Calculated properties

* BaTiF6 (R-3m): r²SCAN electronic permittivity by r2SCAN 2.56
* beta-Na2S2 (P63/mmc): r²SCAN electronic permittivity by r2SCAN 3.79
* Cs₂HgSnTe₄ (I-42m): r²SCAN electronic permittivity by r2SCAN 6.84
* Cs2(NO3)Br (Pnma): r²SCAN electronic permittivity by r2SCAN 2.56